a 3-atom Zn cluster on TiN(111) capped by 1 ML F occupying the N sites of the following layer (lowest form found, unreacted with the surface) was studied in GGA-PBEsol (remark: the same calculation in r2SCAN+rVV10 missed its lab check; an idealized termination), where its binding energy per atom against isolated adatoms (positive if bound) equals 0.19 eV, its energy to detach one atom as an isolated adatom equals 0.44 eV, its energy per atom relative to the bulk metal equals 1.37 eV and its binding energy per atom against free atoms (positive if bound) equals 0.21 eV.
Within HISS, a Si dangling bond (backed by three N) with added SH near the interface of Si3N4 on the polar faces of GaN (1.0 Å into the amorphous Si3N4 from interface 2, the N face, (000-1), of GaN against Si3N4) (remark: one site in one model; a metastable level in HSE06; a lower structure may be missing; the passivant also bonds to other atoms; the passivant doesn't stay bonded at the defect; the defect moves or rebonds away from this site; the same calculation in HSE06 missed its lab check) is found to have a transition level above valence band of GaN (+4/+3) of 1.69 eV.
the product-side complex on the gas-phase ligand-exchange pathway from NbF5 + Ga(CH3)3 to Nb(CH3)F4 + Ga(CH3)2F (singlet) was studied in ωB97X-D3(BJ), where its entropy at 298 K and 1 bar relative to the separated reactants equals -166.4 J/(mol K), its F-Ga distance (additional bond between the two reactants) equals 1.99 Å, its F-Ga Mayer bond order (additional bond between the two reactants) equals 0.36 and its total Hirshfeld charge on the first reactant's atoms equals -0.19 e.
A Ga atom (bonded to 4 O and 1 H; to 5 O without the defect; 1.79 Å from the defect) at an O vacancy holding one H (charge +1; as H on metal; the missing O was bonded to 1 In and 2 Ga; nearest metals Ga at 1.8 Å, Ga at 2.0 Å, In at 2.6 Å, In at 3.3 Å and In at 3.3 Å) in non-crystalline In-Ga oxide of metal composition In:Ga = 2:1 was studied in r²SCAN (remark: not checked against measurements; a learned potential made the glass; without the cell's charged background, about 0.2 eV higher per unit of positive charge; with the core hole its sign may differ), where its initial-state Ga 1s binding-energy shift (relative to its element's mean in the defect-free film) equals 0.23 eV and its initial-state Ga 1s binding-energy shift (relative to the same atom without the defect) equals 0.56 eV.
Ga at the Σ7 (321)[-111] symmetric tilt grain boundary in bcc Mo (substituting for Mo 2.9 Å from the boundary plane, one solute atom per 0.93 nm²) was studied in r²SCAN (remark: this method missed its lab check), where its segregation energy from a substitutional site in bulk Mo (negative if bound) equals -0.12 eV.
Within HSE06 on r2SCAN geometries, a Ga atom (bonded to 5 O; 2.72 Å from the defect) at interstitial H (charge +1; as a hydroxyl; nearest metals Ga at 2.4 Å, Ga at 2.4 Å, Ga at 2.7 Å, In at 3.1 Å and Ga at 3.1 Å) in amorphous 1:4:1 indium-gallium-zinc oxide (remark: such values missed their lab check; a learned potential made the glass) is found to have a quadrupole coupling C_Q of ⁷¹Ga of -9.6 MHz.
the entrance-channel complex of gas-phase protonolysis, WOCl4 + HN(CH3)2 → WO(N(CH3)2)Cl3 + HCl (singlet) was studied in ωB97X-D3(BJ), where its H-Cl distance (bond that the reaction forms) equals 2.72 Å and its H-Cl Mayer bond order (bond that the reaction forms) equals 0.00.
Within r²SCAN, cadmium telluride (CdTe) (F-43m, No. 216) (in hydrostatic tension) is found to have a strain energy (at 0.8% mean linear strain) of 2.5 meV/atom, a strain energy (at 2% mean linear strain) of 14.8 meV/atom, a strain energy (at 4% mean linear strain) of 55.3 meV/atom, a strain energy (at 6% mean linear strain) of 116.1 meV/atom, a strain energy (at 8% mean linear strain) of 192.9 meV/atom and a strain energy (at 10% mean linear strain) of 282.0 meV/atom.
The O atom (of those within 4 Å) whose 1s level changes most at an O vacancy (charge 0) in non-crystalline In-Zn oxide of metal composition In:Zn = 2:1 was studied in r2SCAN with half a core hole (remark: such values missed their lab check; a learned potential made the glass; some sites may ionize in a larger cell; some sites aren't minima in HSE06; some sites include a lasting rearrangement of the glass), where its scatter (1σ) of the shift of the centroid of the O K-edge absorption (over 23 sites) equals 0.17 eV, its shift of the centroid of the O K-edge absorption (relative to the same atom without the defect, mean over the 7 sites where it's bonded to 3 In) equals -0.18 eV, its shift of the centroid of the O K-edge absorption (relative to the same atom without the defect, mean over the 6 sites where it's bonded to 3 In and 1 Zn) equals -0.17 eV and its shift of the centroid of the O K-edge absorption (relative to the same atom without the defect, mean over the 5 sites where it's bonded to 4 In) equals -0.24 eV.
A C atom (in a molecule with no bond to the surface; bonded to 2 H and 2 C) of intact adsorbed Si(nPr)(OMe)3 on α-cristobalite SiO2(101) with 4.9 Q³ silanols/nm² (coverage 0.61 per nm²) was studied in r2SCAN on r2SCAN+rVV10 geometries, where its Bader charge of C (ground state) equals 0.07 e, its Bader charge of C (with the core hole, counting its charge) equals -1.07 e and its adsorbate's gain of Bader electrons with the core hole (which overstates the charge transfer) equals 0.05.
A Cl atom (bonded to P; one of 3 alike) of intact adsorbed PCl3 on clean Si-Co-Si trilayer-terminated CoSi2(111) (coverage 0.91 per nm²) was studied in PBEsol ΔSCF on r2SCAN+rVV10 geometries (remark: not checked against measurements; at best metastable, as a reacted form is lower), where its core-level Cl 2p3/2 binding-energy shift (relative to Cl bonded to P in gaseous PCl3, after adding the adsorbate-free surface's work function) equals -2.15 eV.
Within PBEsol + Landauer transport, H at the Σ3 (112) symmetric tilt boundary with a [1-10] tilt axis in fcc aluminum (interstitial, 2.56 solute atoms per nm²) (remark: the same calculation in r2SCAN missed its lab check on pure metals' clean boundaries; may not be converged) is found to have a specific resistance added to the clean boundary's of 0.045 fΩ m², a specific resistance of 0.341 fΩ m², a mean electron reflection probability of 33.7 % and a Landauer conductance per area of 0.9905 ×10¹⁵ S/m².
Within DD-RSH-CAM, a Pd atom occupying a Sn lattice site (Pd_Sn) in inverse spinel zinc orthostannate (P4_122, No. 91) is found to have a lowest stable charge of -2 e.
Cd on Sr's site in Aurivillius-phase SrBi2Ta2O9 (Cmc21) was studied in HSE (remark: a further charge may be stable), where its only stable charge equals 0.00 e.
An O atom (bonded to 1 In and 3 Zn; 3.40 Å from the defect) at interstitial H (charge -1; as a hydroxyl; nearest metals Zn at 2.2 Å, Zn at 2.5 Å, Zn at 2.6 Å, In at 2.8 Å and In at 2.9 Å) in non-crystalline In-Zn oxide of metal composition In:Zn = 1:2 was studied in r²SCAN (remark: not checked against measurements; a learned potential made the glass; it may ionize in a larger cell; metals trap two of the electrons, and in HSE06 such forms are almost never as stable as charge +1; without the cell's charged background, about 0.2 eV higher per unit of positive charge; with the core hole its sign may differ), where its initial-state O 1s binding-energy shift (relative to its element's mean in the defect-free film) equals 0.34 eV and its initial-state O 1s binding-energy shift (relative to the same atom without the defect) equals 0.04 eV.
Zn2SnO4 (P4122) with 12.5% of the Zn sites occupied by Mo (3.1×10²¹ cm⁻³) (periodic array of neutral dopants, site beside 6 O, at the undoped r2SCAN lattice, no spin-orbit coupling) was studied in HSE06 on r2SCAN geometries (remark: not checked against measurements; the valence band edge is ill-defined), where its shift on doping of the lowest level into which the valence band edge splits (majority spin) equals -0.214 eV, its spectral weight of the lowest level into which the valence band edge splits (majority spin) equals 23 %, its shift on doping of the second-lowest level into which the valence band edge splits (majority spin) equals -0.154 eV, its spectral weight of the second-lowest level into which the valence band edge splits (majority spin) equals 24 %, its shift on doping of the third-lowest level into which the valence band edge splits (majority spin) equals 0.023 eV and its spectral weight of the third-lowest level into which the valence band edge splits (majority spin) equals 23 %.
Mg on Si's site at the C core of the basal 30° Shockley partial in SiC (P63mc) (4H polytype, Burgers vector 1/3⟨1-100⟩, line along ⟨11-20⟩, glide plane (0001), core structure: glide set, with its core atoms paired along the line, one defect per 12.3 Å of line) was studied in r²SCAN (remark: this method missed its lab check in Si), where its binding energy to the dislocation (positive if they attract, Fermi level 0.44 eV above the valence band) equals 1.54 eV and its binding energy to the dislocation (positive if they attract, Fermi level 1.85 eV above the valence band) equals 0.76 eV.
Within transition-state theory on r2SCAN+rVV10 with PBEsol's prefactor, a single Cu adatom at an A step (with a square microfacet) of Zr(0001) (remark: this method missed its lab check on barriers; the slab's magnetism may be an artefact) is found to have a rate per path of hopping along the step's foot (25 °C) of 580000 s⁻¹, a rate per path of hopping along the step's foot (100 °C) of 1.3e+07 s⁻¹, a rate per path of hopping along the step's foot (250 °C) of 4.5e+08 s⁻¹ and a rate per path of hopping along the step's foot (400 °C) of 3.2e+09 s⁻¹.
Within r2SCAN ΔSCF on r2SCAN+rVV10 geometries, a Si atom (in Cl4Si2; bonded to 2 Cl and Si, and to O of the surface; Si-Cl 2.04 Å, Si-Si 2.36 Å, Si-surface O 1.60 Å) of reacted Si2Cl6 (split into Cl4Si2 (on O) and 2 × Cl (on Ga)) on bare β-Ga2O3 (010) surface (coverage 0.73 per nm²) (remark: not checked against measurements; the surface is metastable, as it has a lower form; other products may be lower) is found to have a core-level Si 2p3/2 binding-energy shift (relative to Si bonded to 3 Cl and Si in gaseous Si2Cl6) of -1.71 eV, an initial-state part of the Si 2p3/2 shift (relative to Si bonded to 3 Cl and Si in gaseous Si2Cl6) of -0.93 eV and a final-state (screening) part of the Si 2p3/2 shift (relative to Si bonded to 3 Cl and Si in gaseous Si2Cl6) of -0.78 eV.
Within r2SCAN+rVV10//rev-vdW-DF2, SiF4* → SiF3* + F* on Si-terminated tetragonal WSi2(112) with 14.5 preadsorbed Si atoms/nm² (1.24 nm² cell) (remark: the same calculation in rev-vdW-DF2 missed its lab check on clean surfaces' barriers; the barrier may be far too high, as the path may not begin at the reactant's lowest pose; the search may have missed a lower arrangement of the layer; DFT didn't follow the whole path) is found to have an energy of the transition state relative to the gas-phase reactant of 0.46 eV and an energy of the transition state less that on the clean surface, both relative to the gas of -0.24 eV.
Within HSE06 on r2SCAN geometries, an O atom (bonded to 2 Ga and 1 Zn; 2.82 Å from the defect) at an O vacancy holding two H (charge 0; as two H on metals; the missing O was bonded to 1 In, 1 Ga and 1 Zn; nearest metals Zn at 1.8 Å, Ga at 2.1 Å, In at 2.6 Å, Ga at 3.1 Å and Ga at 3.2 Å) in amorphous 1:2:1 indium-gallium-zinc oxide (remark: such values missed their lab check; a learned potential made the glass) is found to have a quadrupole coupling C_Q of ¹⁷O of 5.40 MHz.
Within r2SCAN+rVV10//rev-vdW-DF2, the elementary step SiI3OC(CH3)(CHC(CH3)(O))(ads) → SiI2OC(CH3)(CHC(CH3)(O))(ads) + I(ads) on NiSi(010) with Ni/Si termination, indexed with axes b < a < c (remark: the same calculation in rev-vdW-DF2 missed its lab check; a lower, chelated state may have been missed; the barrier may be too low, as DFT didn't follow the whole path; it probably has a faster way to split) is found to have an activation barrier from the adsorbed reactant of 0.36 eV.
Within ωB97M-V/SMD//B3LYP-D4, the second intermediate in the aqueous cleavage of the Si-Ge bond of SiH-Ge at a corner of a ten-atom cage cut from silicon and capped with H, as on a (111) face, with Si elsewhere (a cluster model of SiGe) by HF (3 further explicit waters, etchant at 1 mol/L, associative path; at this point: with the bond broken and a new group on the center) is found to have a Si-Ge Wiberg bond order (bond to the leaving group) of 0.06, an intrinsic atomic orbital charge on the central Si of 0.70 e, an intrinsic atomic orbital charge on the leaving Ge of -0.29 e and a Si-F Wiberg bond order (new bond) of 0.54.
Within r²SCAN, a Ga atom (bonded to 4 O; to 5 O without the defect; 2.18 Å from the defect) at an O vacancy holding one H (charge +1; as H on metal; the missing O was bonded to 2 Ga and 2 Zn; nearest metals Ga at 1.7 Å, Ga at 2.2 Å, Zn at 2.5 Å, Zn at 2.5 Å and Zn at 2.9 Å) in non-crystalline Ga-Zn oxide of metal composition Ga:Zn = 2:1 (remark: such values missed their lab check; a learned potential made the glass) is found to have a quadrupole coupling C_Q of ⁷¹Ga of 31.0 MHz and a field-gradient asymmetry η of 0.43.